First-principles data

Q: What does HSE06-D3(BJ)//r2SCAN+rVV10 with a ωB97M-V cluster correction give for the etch step (*Si)2Si(OH)2 + H2O(g) → (*Si)Si(OH)3 + *SiH (H2O breaking the Si-Si back bond; once the site has reacted with 1 H2O) on (2×1) Si0.5Ge0.5(100) with one hydrogen atom chemisorbed on each atom of the surface dimers (attack on the 2.36 Å bond of Si, initial distances to O, O, Si and Si of 1.64, 1.65, 2.36 and 2.36 Å respectively, 1.22 nm² slab cell) (remark: not checked against measurements; one random arrangement of the alloy)?
A: The binding energy of the reactant to the surface (negative if bound) is -0.49 eV and the relative energy of the product (separated reactants = 0) is -0.99 eV.

Task: estimate the ωB97X-D3(BJ) result for the reactant complex (RC) of the silylation TaF5(g) + SiH2Cl2(g) → Ta(SiHCl2)F4(g) + HF(g) (spin singlet).
Answer: ΔS(298 K, 1 bar) relative to separated reactants -146.1 J/(mol K), length of the extra tantalum-chlorine bond connecting the two reaction partners 2.73 Å, Mayer bond order of the additional Ta–Cl bond between the two reactants 0.31 and net charge of the first reactant fragment from Hirshfeld population analysis -0.19 e